DFT-HSE06 predicts that a neutral S vacancy (site 2 of 8) in BePbZn6S8 (space group Cm) (32-atom cell) has a calculated largest eigenvalue gap in the neighborhood of the Fermi level of 1.842 eV and a calculated gap between the highest occupied and lowest unoccupied levels of 1.842 eV. DFT-HSE06 predicts that a neutral Li interstitial in LiRuF6 (space group P312) (24-atom cell) (remark: doubtful: the run may have ended in a false, metastable or unconverged electronic or spin state) has a calculated largest eigenvalue gap in the neighborhood of the Fermi level of 1.571 eV and a largest local spin magnetic moment μ_spin of 2.090 Bohr magnetons. AM05 predicts that neutral antisite As on the Sb sublattice (site 2 of 3) in rhombohedral Al₅As₂Sb₃ (space group No. 160) (40-atom cell) has a calculated largest eigenvalue gap in the neighborhood of the Fermi level of 0.596 eV and a calculated gap between the highest occupied and lowest unoccupied levels of 0.596 eV. DFT-HSE06 gives an Au-for-Al substitution in tetragonal Al₂MgO₄ (space group No. 141) (1 in 8) a calculated largest eigenvalue gap in the neighborhood of the Fermi level of 2.558 eV and a calculated gap between the highest occupied and lowest unoccupied levels of 2.558 eV.